r²SCAN gives interstitial H in ReCoNi12Zn2 in P4/mmm a binding energy of a single interstitial H atom of 0.04 eV, a V(host + one H atom) − V(host) of 2.1 Å³, a H-induced change in net cell magnetic moment (one atom added) of -0.60 Bohr magnetons and a net magnetic moment reduction caused by one added H atom of 0.60 Bohr magnetons.
r²SCAN predicts that an interstitial hydrogen atom in NiPd2Pt2 in P4/mmm has a binding energy of a single interstitial H atom of 0.03 eV, a V(host + one H atom) − V(host) of 3.6 Å³, a H-induced change in net cell magnetic moment (one atom added) of -0.87 Bohr magnetons and a net magnetic moment reduction caused by one added H atom of 0.87 Bohr magnetons.
DFT-LDA predicts that an interstitial hydrogen atom in Pt3Ge2 in Pnma has a binding energy of a single interstitial H atom of -0.42 eV, a V(host + one H atom) − V(host) of 3.2 Å³ and a H-induced change in net cell magnetic moment (one atom added) of 0.00 Bohr magnetons.
r²SCAN gives interstitial H in La4Os12Ir3As49 in R-3 a binding energy of a single interstitial H atom of -1.27 eV and a V(host + one H atom) − V(host) of 4.6 Å³.
r2SCAN+rVV10 predicts that an interstitial hydrogen atom in CdAl2SnAs4 in I-4 (remark: may include the filling of a band) has a binding energy of a single interstitial H atom of -1.43 eV.
BEEF-vdW gives an interstitial hydrogen atom in Li3La3RuPd2 in P-62m a binding energy of a single interstitial H atom of 0.48 eV, a V(host + one H atom) − V(host) of 3.3 Å³ and a H-induced change in net cell magnetic moment (one atom added) of 0.00 Bohr magnetons.
r²SCAN predicts that interstitial H in Sc6V24C25 in C2/m has a binding energy of a single interstitial H atom of 0.52 eV and a V(host + one H atom) − V(host) of 0.3 Å³.
r²SCAN gives an interstitial hydrogen atom in Hf3TaMo4C8 in P6_3/mmc a binding energy of a single interstitial H atom of -1.94 eV, a V(host + one H atom) − V(host) of 2.6 Å³ and a H-induced change in net cell magnetic moment (one atom added) of 0.00 Bohr magnetons.